Simulation summary

crystal, symmetry, case, functional, remark, result
Ti3FeAl3Si2, P-62m, -, MACE-MPA-0 (machine-learned potential), -, polycrystalline shear modulus in the Voigt-Reuss-Hill approximation 69.24 GPa; Young's modulus (Voigt–Reuss–Hill average) 178.3 GPa; elastic constant C11 207.9 GPa; elastic constant C12 91.05 GPa; elastic constant C13 113.3 GPa; elastic constant C33 207.4 GPa
TaZr4N4, "I4/m, No. 87", "(0 0 1) surface, d_slab = 4.6 Å", optPBE-vdW, -, E_vac − EF 3.18 eV
ordered Sr0.5Ca1.5Zn, "P4mm, No. 99", -, HISS, -, calculated bandgap 0.00 eV
Ni2Co2Fe, "I4mm, No. 107", -, DFT (r2SCAN), -, atomic volume 10.9 Å^3/atom
V2ZrCaO8, "I-4m2, No. 119", "(1 0 0) surface, d_slab = 7.0 Å", hybrid DFT (HSE06), -, calculated bandgap 4.40 eV
In2ZnSiO6, "R-3, No. 148", "Fe replacing Si (Fe_{Si}), site fraction 1/4", DD-RSH-CAM, -, calculated occupied-unoccupied gap 4.066 eV; total magnetization of the cell 2 μB; maximum site-projected spin moment 2.495 μB
Pt3Hf2Mg2, "Cm, No. 8", -, hybrid DFT (HSE06), -, atomic volume 18.5 Å^3/atom
PtV3Hf2, "R-3m, No. 166", "neutral Pt vacancy (Vac_{Pt}), 24-site supercell", DFT-PBEsol, -, DOS within ~0.4 eV of EF 1.073 states/eV per atom
ordered Mg0.25Cd0.75Te, "Cm, No. 8", -, hybrid DFT (HSE06), -, calculated largest gap near EF 1.892 eV; calculated occupied-unoccupied gap 1.892 eV
ordered Hf0.25Ti0.75Ge, "Pmmm, No. 47", "neutral antisite Hf on the Ti sublattice (Hf_{Ti}) (next to 8 Ge and 4 Ti), 32-atom simulation cell, with respect to the elemental phases", PET-MAD-S 1.6 (machine-learned potential), -, E_f 0.15 eV
ReVMo2Te8, "Imm2, No. 44", "neutral Te vacancy (Vac_{Te}) (site 3 of 4), 24-atom simulation cell, with respect to the elemental phases", DFT (r2SCAN), doubtful: it includes the strain energy of another functional's geometry, E_f 2.79 eV
V4Mo5, I4/mmm, "(100) surface, 9.1 Å film", SCAN+rVV10, doubtful: it includes the strain energy of another functional's geometry, surface energy γ 3.80 J m⁻²